Au2GaAl3 (space group Pmmm); PBE+D3(BJ); volume: 18.6 Å³ per atom